Calculated properties

rhombohedral GaNiBi₂O₆ (R3, No. 146) / r2SCAN+U and HSE06 / stiffness coefficient c15 -4.7 GPa
tetragonal BaTe₃ (barium tritelluride) (P4̄2₁m, No. 113) / r2SCAN+rVV10 and r2SCAN / stiffness coefficient c11 47.7 GPa / stiffness coefficient c12 28.2 GPa / stiffness coefficient c13 16.5 GPa / stiffness coefficient c33 48.8 GPa / stiffness coefficient c44 24.5 GPa / stiffness coefficient c66 31.1 GPa
orthorhombic IrSbS (Pca2₁, No. 29) / DFT-r2SCAN / stiffness coefficient c11 317 GPa / stiffness coefficient c12 70.5 GPa / stiffness coefficient c13 70.0 GPa / stiffness coefficient c22 329 GPa / stiffness coefficient c23 70.4 GPa / stiffness coefficient c33 313 GPa
monoclinic BeSiAsP (Cc, No. 9) / DFT-r2SCAN / stiffness coefficient c46 -0.9 GPa
cubic NiScAs (F4̄3m, No. 216) / DFT-r2SCAN / stiffness coefficient c11 222 GPa / stiffness coefficient c12 79.9 GPa / stiffness coefficient c44 78.7 GPa
tetragonal BeZn₄S₅ (I4̄m2, No. 119) / DFT-r2SCAN / stiffness coefficient c11 144 GPa / stiffness coefficient c12 35.5 GPa / stiffness coefficient c13 65.6 GPa / stiffness coefficient c33 119 GPa / stiffness coefficient c44 53.6 GPa / stiffness coefficient c66 25.7 GPa
rhombohedral ordered GeTe₀.₈₇₅Se₀.₁₂₅ (R3m, No. 160) / r2SCAN+rVV10 and r2SCAN / stiffness coefficient c11 98.6 GPa / stiffness coefficient c12 20.5 GPa / stiffness coefficient c13 21.7 GPa / stiffness coefficient c33 39.1 GPa / stiffness coefficient c44 33.6 GPa / stiffness coefficient c14 -20.6 GPa
La2Bi2Ti3O12 (Fmm2) / DFT-r2SCAN / stiffness coefficient c11 250 GPa / stiffness coefficient c12 62.2 GPa / stiffness coefficient c13 41.2 GPa / stiffness coefficient c22 136 GPa / stiffness coefficient c23 52.2 GPa / stiffness coefficient c33 229 GPa